Q: What does ωB97M-V//ωB97X-D3(BJ) give for the gas-phase ligand exchange SiF4 + Al(N(CH3)2)3 → SiF3N(CH3)2 + Al(N(CH3)2)2F (remark: not checked against measurements)?
A: The enthalpy change of the reaction at 298 K is -40.1 kJ mol⁻¹, the Δ_rG(100 °C, 1 bar) is -54.3 kJ mol⁻¹, the Δ_rG(200 °C, 1 bar) is -57.9 kJ mol⁻¹, the Δ_rG(300 °C, 1 bar) is -61.5 kJ mol⁻¹ and the Δ_rG(400 °C, 1 bar) is -65.0 kJ mol⁻¹.

Q: What does HISS give for a Si dangling bond with threefold C back-bonding near the nitrided SiO2/4H-SiC interfaces on the polar c-plane faces (0.7 Å into the 4H-SiC from interface 1, the Si face, (0001), of 4H-SiC against nitrided SiO2, total charge 0, reaction: Si• + H2S → Si-SH + H) (remark: one path at one site in one model; the bonds that change differ from those named; the end is hardly a minimum; not checked against measurements)?
A: The reverse activation energy is 0.06 eV and the energy of the final state relative to the initial state is 0.11 eV.

Task: estimate the r2SCAN result for a Zn atom (bonded to 4 O; 3.19 Å from the defect) at an O vacancy (charge 0; the missing O was bonded to 2 In and 2 Zn; nearest metals Zn at 1.5 Å, Zn at 1.6 Å, In at 2.3 Å, In at 2.6 Å and Zn at 2.9 Å) in a-InZnO (In:Zn = 1:2) (remark: not checked against measurements; a learned potential made the glass; with the core hole its sign may differ).
Answer: initial-state Zn 1s core-level binding energy shift relative to the Zn average in the defect-free film 0.18 eV and defect-induced initial-state shift in the Zn 1s binding energy of the same atom 0.01 eV

Q: What does RPA@PBEsol//r²SCAN+rVV10 give for the reaction N(surface) + 3 HF(g) → 3 F(surface) + NH3(g) on AlN(0001), with three F for every four top Al atoms, after replacing 4.0 N per nm² by 3 F each (1.00 nm² cell) (remark: not checked against measurements; a rebuilt layer, which a real surface needn't reach; the polar slab has an unscreened field)?
A: The average ΔE of reaction over the coverage range from zero to the present coverage is -4.26 eV.

Q: What does r2SCAN give for an In atom (bonded to 6 O; to 5 O without the defect; 3.96 Å from the defect) at interstitial H (charge -1; as H on metal; nearest metals Ga at 1.6 Å, Ga at 2.2 Å, Ga at 2.6 Å, In at 2.8 Å and Ga at 3.1 Å) in a-InGaO (In:Ga = 1:2) (remark: such values missed their lab check, which had only other elements; a learned potential made the glass; usually not the lowest form at this charge)?
A: The indium-115 quadrupolar coupling C_Q is -245 MHz and the quadrupolar asymmetry parameter η_Q is 0.66.

Q: What does r²SCAN ΔSCF on r²SCAN+rVV10 geometries give for a surface Ru atom (bonded to 9 Ru, and to Hf of the adsorbate; 0.1 Å below the adsorbate-free surface's top heavy atom) beside intact adsorbed Hf(OtBu)4 on adsorbate-free Ru (0001) facet (areal coverage of 0.63 per square nanometer) (remark: its lab check passed, but had no case like this)?
A: The Ru 3d5/2 core-level binding energy relative to E_F (calibrated against one experimental peak) is 279.50 eV, the Ru 3d5/2 CLS relative to the substrate component is -0.49 eV, the initial-state term of ΔE_B(Ru 3d5/2) relative to the substrate line is -0.54 eV and the final-state (screening) contribution to the Ru 3d5/2 binding energy shift from the substrate line is 0.05 eV.

Q: What does HSE06 give for interstitial H near the interface of Al2O3 on As-terminated GaAs(001) (1.0 Å into the GaAs from interface 2, the lower As-terminated (001) face of GaAs against Al2O3, bonded to 1 As at charge +1, bonded to 1 As at charge -1) (remark: one site in one model)?
A: The net spin moment, q = +1 is 0.00 μB, the d_min of the H atom (bond to As, q = +1) is 1.533 Å and the IAO charge of the H atom, charge state +1 is -0.03 e.

Task: estimate the r2SCAN result for Ce-substituted HfO2 (monoclinic, P21/c) with a Ce cation fraction of 6.25% (on a (001) polar-phase template at +3% epitaxial strain, in its own energetically favored orientation, one Hf30Ce2O64 quasirandom configuration) (remark: not checked against measurements).
Answer: total energy relative to the ferroelectric orthorhombic (Pca2_1) film -109.4 meV per formula unit

Q: What does CCSD(T)//ωB97X-D3(BJ) give for the oxidative addition reaction Pt(CH3)2(CO) + H2O → PtH(CH3)2(OH)(CO) in the gas phase (remark: the same calculation in ωB97M-V missed its lab check on activation energies; its basis overbinds saddles with such heavy atoms, so the barrier is probably too low)?
A: The activation enthalpy at 298 K relative to the separated reactants on the singlet surface is 98.2 kJ mol⁻¹.

Q: What does r2SCAN give for an ordered substitutional alloy with Sn occupying 1/8 of the In sites in InP in No. 216 (F-43m In7SnP8 cell, zero net charge, [111] tensile loading, transverse and shear stresses relaxed)?
A: The volume change at 1% tensile strain is 0.3 %, the volume change at 2.5% tensile strain is 0.9 %, the volume change at 5% tensile strain is 2.1 %, the volume change at 7.5% tensile strain is 3.5 %, the volume change at 10% tensile strain is 4.9 % and the volume change at 12.5% tensile strain is 6.6 %.

Q: What does r2SCAN give for MgF2 in P42/mnm (rutile-type structure, in tension along [110], other stresses relaxed)?
A: The transverse strain ε_[001] under an applied tensile strain of 1% is -0.3 %, the transverse strain ε_[001] under an applied tensile strain of 2.5% is -0.7 %, the transverse strain ε_[001] under an applied tensile strain of 5% is -1.3 % and the transverse strain ε_[001] under an applied tensile strain of 7.5% is -1.8 %.

Q: What does LDA on r²SCAN+rVV10 geometries give for a shorted capacitor of wurtzite Al0.67Sc0.33N (0001) between Ti-ended TiN(111) electrodes (8 cation planes thick, ordered alloy with zigzag chains of the rarer cation, rock-salt TiN strained to fit the film, abrupt single-domain model, polarized from bottom to top, with one added H atom in the layer of cation plane 2 from the bottom, one per 55 Å², neutral cell) (remark: not checked against measurements; the electrode is strained by up to 5.6%)?
A: The raw formation energy of an added H atom with respect to H2 at 0 K is 1.38 eV.

Q: What does HSE06 give for vanadium (V, which isn't a vacancy) on B's site in BN in F-43m (charge -1, spin 3/2, about C3v symmetry, nucleus: B with 4 N at 1.51 to 1.59 Å, 2.6 Å from the atom with the most spin, mean of 6 alike) (remark: in a test radical the isotropic part was over 25% off the all-electron value)?
A: The isotropic ¹¹B hyperfine coupling constant is 5.20 MHz and the A_dip(¹¹B) (A∥ = A_iso + 2A_dip) is 1.06 MHz.

Task: estimate the r²SCAN+rVV10 result for the band of the Mo-O stretch of O bonded to Mo (mixed with the bend of OH bonded to Si; one mode per cell) at the reacting site after the step O-H* + MoO2Cl2 → O-MoO2Cl* + HCl on OH-functionalized 4H-SiC(0001) with one group per top-layer Si atom (in-plane cell area of 1.0 nm²) (remark: an idealized termination; the product may have lower forms).
Answer: average interatomic distance in the bonds that stretch 1.690 Å, Cartesian interatomic force constant along the bond 47.3 eV/Å² and relative contribution of the named vibration to the band 42 %

Q: What does r²SCAN+rVV10 give for the reaction O-P(NMe2)2* + H2O → O-P(NMe2)(OH)* + HNMe2 (co-reactant's ligand exchange; following O-H* + P(NMe2)3 → O-P(NMe2)2* + HNMe2; the grafted P is bonded to one O of the surface) on (101) surface of α-cristobalite SiO2 with 4.9 Q³ silanols per nm² (in-plane supercell area of 1.63 nm²)?
A: The zero-point correction to the barrier height measured from the adsorbed reactants is -0.05 eV, the zero-point energy of the transition state relative to that of the isolated reactants is 0.07 eV, the ZPE correction to the pre-reaction adsorption energy is 0.12 eV and the ZPE contribution to ΔE_rxn (separated products relative to separated reactants) is 0.05 eV.

Task: estimate the LDA result for wurtzite AlN co-doped with Mg (8.33% of cation sites) and Si (8.33% of cation sites) (Al40Mg4Si4N48 SQS (one configuration), (0001) film strained biaxially by +2%, homogeneous +P to -P or reverse switching through the layered hexagonal structure) (remark: the same calculation in r2SCAN+rVV10 missed its lab check; real films switch at far lower fields).
Answer: intrinsic coercive field for forward switching, from the steepest slope of the energy path 26.5 MV/cm and E_c,int from the path's maximum slope, backward direction 26.5 MV/cm